Compound & Symmetry & Method & Formation energy per atom [eV per atom] \\
\hline
NaTbSi2O6 & P-1, no. 2 & r2SCAN & -3.2 \\
GaIBr & P1, no. 1 & r²SCAN+rVV10 & -0.7 \\
Ga2SiTe & I-42d, no. 122 & r²SCAN+rVV10 & -0.2 \\
LiSrSi2 & Pnma, no. 62 & r2SCAN & -0.5 \\
Sc4Cr2Al3C3 & C2/c, no. 15 & r2SCAN & -0.4 \\
C8H8Cd2N16 & P2_1/c, no. 14 & r²SCAN+rVV10 & 0.0 \\
Y3MnGa3Ge2 & P-62m & r2SCAN & -0.7 \\
La4Pt3Ag & Pmm2, no. 25 & r2SCAN & -1.0 \\
FePt5Bi & P4/mmm, no. 123 & r2SCAN & -0.2 \\
CaCu6Ga4 & P-6m2, no. 187 & r2SCAN & -0.2 \\
NaLiTa2Se4 & P-3m1, no. 164 & r2SCAN & -1.1 \\
Na2MnGeS4 & I-4, no. 82 & r2SCAN & -1.0 \\
Ba2PdAuP2 & P-6m2, no. 187 & r²SCAN+rVV10 & -1.1 \\
Na4Y3SbTe8 & R-3m, no. 166 & r²SCAN+rVV10 & -1.3 \\
Mg3Mn2Ga7 & C2/c & r2SCAN & -0.1 \\
Sc3AuN & Imma, no. 74 & r2SCAN & -1.3 \\